DFT results

[LDA] Fe3Ni (0001) [R-3m, No. 166], 4.8 Å film: net magnetic moment μ = 2.2 μB per atom
[r²SCAN+D3(BJ)] TaTe2 [P-6m2], sheet, 4 layers (remark: doubtful: the cells may differ in a second way, such as a distortion that only some of them made, so their differences needn't come from the stated change): electron work function = 5.1 eV
[r²SCAN+D3(BJ)-ATM+SOC] Sn2S3Te [C2/m], sheet, 1 layer (remark: doubtful: it includes the strain energy of another functional's geometry): enthalpy of formation = -0.4 eV/atom
[HSE06] Rb2CuAuCl6 [I4/mmm], (100) surface, 3.5 Å film: computed smallest direct gap = 1.757 eV
[r2SCAN] ZrRh3Zn2 [P-3m1, No. 164], niobium at the zirconium position, 1 in 6: unit-cell edge length a = 4.362 Å, cell length c = 10.63 Å, average distance from the impurity site to the 14 nearest atoms = 2.836 Å, atomic volume change ΔΩ/Ω0 = -0.545 %
[r2SCAN] Cu2CdSnSe3Te [P1, No. 1], niobium at the tin position, 1 in 5: M_tot per cell = 0.965 μ_B, highest spin moment of any atom = 0.681 μ_B
[optPBE-vdW] Sc5CuZn4 (101) [P4/mmm, No. 123], 9.6 Å film: DOS near EF (about ±0.2 eV) = 1.081 states/eV per atom
[PET-OMat-S (machine-learned potential)] Sc2FeAl4Ge2 [I4/mmm] (remark: without LO-TO splitting): top zone-centre optical mode = 387 cm⁻¹
[HSE06] CaCuP2, (100) thin film, about 10 Å thick (on the ordered crystal's own axes), with Sr for the outermost Ca (remark: doubtful): DOS near EF (about ±0.2 eV) = 0.258 states/eV per atom
[HSE06+D3] In3AlSe3S [P1, No. 1]: computed band-gap energy = 1.8 eV
[HSE06] monoclinic barium carbonate [P21/m, No. 11], neutral missing carbon atom, 40-atom cell, from the pure elements: formation energy = 6.9 eV
[r2SCAN] Zr3RhGa5 [P31m, No. 157], neutral missing zirconium atom, 27-atom cell, from the pure elements: formation energy = 2.5 eV
[PET-OMat-S (machine-learned potential)] Pt2Ni5Ga2 (100) [C2/m, No. 12], 10.5 Å film: γ_surf = 1.9 J/m^2
[HSE06] Zn3S2Te (11-20) [P3m1, No. 156], 4.0 Å film: valence band maximum below the vacuum level = 6.5 eV
[r2SCAN] perovskite strontium ferrate(IV), copper at the iron position, 1 in 8 (remark: doubtful): DOS near EF (about ±0.4 eV) = 0.152 states/eV per atom, degree of spin polarisation around EF = 16.54 %, M_tot per cell = 25.15 μ_B, highest spin moment of any atom = 3.240 μ_B
[PBEsol] Ba6Al3InO12 [Amm2, No. 38] (remark: doubtful: the cell and its end members may not have kept one structure): excess enthalpy over a mechanical mixture of I4/mmm Ba3In2O6 and I4/mmm Ba3Al2O6 = 3.884 meV per atom
[HSE06] ferrous sulphate (FeSO4) [Pmn21, No. 31], (100) surface, 5.9 Å film (remark: not the ground state): computed band-gap energy = 4.2 eV
[HSE06] ilmenite nickel titanium oxide, nitrogen at the oxygen position, 1 in 24 (remark: not the ground state; doubtful): computed width of the largest electronic gap close to EF = 1.591 eV
[PET-OMat-S (machine-learned potential)] TiNb5Co4Ni2 [Imm2, No. 44]: highest phonon frequency at q = 0 for the cell used in the calculation = 292.6 cm⁻¹
[HSE06] NbWRh2Ni4 [Cmmm, No. 65]: volume per atom = 13 A^3/atom
[HSE06] AgBSe2 [P1, No. 1], antimony at the selenium position (site 2 of 4), 1 in 16 (remark: doubtful: differences from other cells or methods may come from unequal k-meshes, smearings or other settings): highest spin moment of any atom = 0.457 μ_B
[HSE06] Co3CuAl4 [P4/mmm], neutral Al vacancy (13-fold site), 32-atom cell: DOS near EF (about ±0.4 eV) = 0.186 states/eV per atom
[HSE06+D3] WMoSe2Te2 [Cm], sheet, 1 layer: cleaving energy = 0.3 J/m^2
[HSE06] Nb3Mo9Al4 [P-4m2, No. 115], neutral missing molybdenum atom (site 3 of 3), 32-atom cell: DOS near EF (about ±0.4 eV) = 0.432 states/eV per atom
[r²SCAN+D3(BJ)] SbInSeTe2 [R3m, No. 160], freestanding sheet, 2 layers: average nearest-neighbor distance = 2.924 Å, vertical distance between the top and bottom atoms = 16.80 Å, average layer-to-layer distance = 10.02 Å
[HSE06] Sc4Co [I4/m], (101) surface, 5.9 Å film: electron work function = 3.4 eV
[LDA] MoSi2-type OsAl2 (001), 8.3 Å film (remark: doubtful: it includes the strain energy of another functional's geometry): γ_surf = 2.3 J/m^2
[r2SCAN] IrSn4 (100) [P4/nbm, No. 125], 9.5 Å film (remark: doubtful): DOS near EF (about ±0.2 eV) = 0.605 states/eV per atom
[PBEsol] NaAuC2 (110) [P4/mmm, No. 123], 13.1 Å film: valence band maximum below the vacuum level = 5.4 eV
[r2SCAN] rubidium hydrogen sulfide (RbHS) [P21/m, No. 11], neutral missing rubidium atom, 36-atom cell: computed width of the largest electronic gap close to EF = 3.847 eV, computed E_LUMO − E_HOMO = 0.000 eV
[PBEsol] Lu8CNO6 [Fm-3m]: DOS near EF (about ±0.4 eV) = 0.263 states/eV per atom, modulus of rigidity (Hill average) = 114.3 GPa, polycrystalline Young's modulus (Hill) = 279.0 GPa, highest phonon frequency at q = 0 for the cell used in the calculation = 546.7 cm⁻¹, excess enthalpy over a mechanical mixture of Pm-3m Lu4NO3 and Pm-3m Lu4CO3 = -3.441 meV per atom, VRH Poisson's ratio = 0.220
[PET-OMAD-S (machine-learned potential)] ordered YTe0.5Se0.5 [P4mm, No. 99] (remark: doubtful): volume per atom = 26 A^3/atom